Simulation summary

formula, space group, system, theory, remark, result
RuRh, -, "(10-11) film, about 9 Å thick ({20-21} on the underlying hexagonal axes), with Ni for the outermost Rh", HISS, -, density of states within about 0.2 eV of the Fermi level 0.726 states/eV per atom
intermetallic MnNi2Al3, -, "thin film exposing the (110) face, about 8 Å thick, with Ga for the outermost Al", hybrid DFT (HSE06), -, density of states within about 0.2 eV of the Fermi level 0.268 states/eV per atom; spin polarisation near the Fermi level 0.84 %; largest spin moment on one atom 3.972 μB
intermetallic ScHfZn2, P4/mmm, -, r2SCAN+SOC, -, density of states within about 0.2 eV of the Fermi level 0.702 states/eV per atom; mean Fermi velocity 3.096 10⁵ m/s
zirconium titanium silicide ZrTiSi, -, "thin film exposing the (001) face, about 7 Å thick (on the ordered crystal's own axes), with Nb for the outermost Zr", DFT-PBEsol, -, density of states within about 0.2 eV of the Fermi level 0.945 states/eV per atom
TaCrN, P31m, "(10-10) surface, 4.4 Å film", DFT (r2SCAN), -, density of states within about 0.2 eV of the Fermi level 0.448 states/eV per atom; spin polarisation near the Fermi level 43.05 %
Sc5As4Se(1 1 0), I4/m, 6.0 Å film, BEEF-vdW, -, density of states within about 0.2 eV of the Fermi level 0.417 states/eV per atom
lanthanum hydride La2H5, I41/amd, "(1 1 0) surface, 9.7 Å film", DFT-PBEsol, -, density of states within about 0.2 eV of the Fermi level 0.265 states/eV per atom
YFe2BSi(1 0 0), I4mm, 3.7 Å film, HISS, -, density of states within about 0.2 eV of the Fermi level 0.343 states/eV per atom; largest spin moment on one atom 2.852 μB
cobalt nickel germanide CoNiGe, P-62m, "(10-10) surface, 5.7 Å film", r2SCAN+rVV10, -, density of states within about 0.2 eV of the Fermi level 0.666 states/eV per atom; spin polarisation near the Fermi level -35.95 %; largest spin moment on one atom 1.702 μB
ScIBr, P21/m, "atomically thin sheet, 4 layers", HSE06+D3(BJ), "doubtful: the cells may differ in a second way, such as a distortion that only some of them made, so their differences needn't come from the stated change", density of states within about 0.2 eV of the Fermi level 0.489 states/eV per atom
Sr6Sb3O2, -, "thin film exposing the (101) face, about 15 Å thick (on the ordered crystal's own axes), with C for the outermost O", vdW-DF2, -, density of states within about 0.2 eV of the Fermi level 0.778 states/eV per atom
titanium indium nitride Ti3InN, C2/m, "(1 0 0) surface, 13.3 Å film", DFT-PBEsol, -, density of states within about 0.2 eV of the Fermi level 0.861 states/eV per atom
calcium yttrium selenide CaY5Se6, C2/m, "(0 1 0) surface, 12.1 Å film", BEEF-vdW, -, density of states within about 0.2 eV of the Fermi level 0.573 states/eV per atom
intermetallic Pd3InSn2(1 1 0), Cmcm, 12.2 Å film, r2SCAN+SOC, -, density of states within about 0.2 eV of the Fermi level 0.471 states/eV per atom
intermetallic Sc4HfRu(1 1 0), P4/mmm, 4.5 Å film, DFT (r2SCAN), -, density of states within about 0.2 eV of the Fermi level 1.283 states/eV per atom
intermetallic Sc3Au2Cu, P4/mmm, -, DFT (r2SCAN), -, density of states within about 0.2 eV of the Fermi level 0.637 states/eV per atom
cobalt silicide Co3Si, I4/mmm, "(1 0 0) surface, 7.1 Å film", hybrid DFT (HSE06), -, density of states within about 0.2 eV of the Fermi level 0.185 states/eV per atom; spin polarisation near the Fermi level 55.23 %; largest spin moment on one atom 1.828 μB
TiIrGe, Pnma, "(001) surface, 3.7 Å film", DFT (r2SCAN), -, density of states within about 0.2 eV of the Fermi level 0.696 states/eV per atom
NiCu3, Pmmn, -, hybrid DFT (HSE06), -, density of states within about 0.2 eV of the Fermi level 0.269 states/eV per atom
MoVSeTe3, C2/m, "atomically thin sheet, 4 layers", DFT (LDA), -, density of states within about 0.2 eV of the Fermi level 0.697 states/eV per atom
intermetallic RuIrCuAl(1 1 0), P4mm, 8.1 Å film, HISS+SOC, -, density of states within about 0.2 eV of the Fermi level 0.424 states/eV per atom
intermetallic Sc3Zn4Al2(1 1 0), C2/m, 7.7 Å film, hybrid DFT (HSE06), -, density of states within about 0.2 eV of the Fermi level 0.560 states/eV per atom
Ti2MoGe2Si4, -, "(001) film, about 13 Å thick (on the ordered crystal's own axes), with Ni for the outermost Si", hybrid DFT (HSE06), -, density of states within about 0.2 eV of the Fermi level 0.563 states/eV per atom
Au6In2Sn, C2/m, -, HISS, -, density of states within about 0.2 eV of the Fermi level 0.242 states/eV per atom
TiAg2Al, P4/mmm, -, hybrid DFT (HSE06), -, density of states within about 0.2 eV of the Fermi level 0.425 states/eV per atom; spin polarisation near the Fermi level 2.83 %; largest spin moment on one atom 1.194 μB
calcium lanthanum cobalt arsenide CaLaCo4As4, P4/mmm, "(1 0 1) surface, 14.8 Å film", DFT (r2SCAN), doubtful, density of states within about 0.2 eV of the Fermi level 0.487 states/eV per atom; spin polarisation near the Fermi level 4.18 %
NbSnS2Se2, C2/m, "atomically thin sheet, 2 layers", r2SCAN+D3(BJ), -, density of states within about 0.2 eV of the Fermi level 0.438 states/eV per atom
intermetallic MgYPt2, P4/mmm, -, rVV10, -, density of states within about 0.2 eV of the Fermi level 0.322 states/eV per atom
intermetallic CaRuSn, -, "thin film exposing the (100) face, about 9 Å thick (on the ordered crystal's own axes), with Cd for the outermost Ca", hybrid DFT (HSE06), doubtful: a label or description may not fit the structure that was computed, density of states within about 0.2 eV of the Fermi level 0.544 states/eV per atom
intermetallic Nb2WMo4, Fmm2, -, HISS, -, density of states within about 0.2 eV of the Fermi level 0.395 states/eV per atom
BaAgCuSb2, P4/nmm, -, r2SCAN+D3(BJ), -, density of states within about 0.2 eV of the Fermi level 0.355 states/eV per atom
intermetallic VPd(0 0 1), P4/nmm, 5.9 Å film, DFT (LDA), doubtful, density of states within about 0.2 eV of the Fermi level 1.418 states/eV per atom